Formula & Case & Theory & Remark & Result \\
\hline
α-cristobalite SiO$_2$(101) with a single-silanol surface concentration of 4.9 × 10¹⁴ cm⁻² & reaction O-H* + SiH2(NEt2)2 → O-SiH(NEt2)2* + H2 (first ligand exchange), 1.63 nm² cell & r²SCAN+rVV10 & - & highest occupied level of the slab (before the step, relative to vacuum) -8.31 eV; lowest unoccupied level of the slab (before the step, relative to vacuum) -1.60 eV; change in the cell's outward dipole (at the transition state, from the surface before the step) 0.43 e Å \\
Si(111):H (1 H per top Si) & etch step (*Si)3SiBr + HF(g) → (*Si)2SiBrF + *SiH (HF breaking the Si-Si back bond), 1.15 nm² cell & r²SCAN+rVV10 & its k-points omit Γ, so the gap may be too wide & highest occupied level of the slab (before the step, relative to vacuum) -5.25 eV; lowest unoccupied level of the slab (before the step, relative to vacuum) -3.82 eV \\
β-Si3N4(0001) with 6.0 OH and 6.0 NH per nm² & etch step (*N)2(*NH)SiF + HF(g) → (*N)2SiF2···*NH2 (HF adding across the Si-N back bond (to *NH)), 1.50 nm² cell & r²SCAN+rVV10 & one edge is a state of the slab's back; the surface is metastable, as it has a lower form & highest occupied level of the slab (before the step, relative to vacuum) -6.56 eV; lowest unoccupied level of the slab (before the step, relative to vacuum) -1.94 eV \\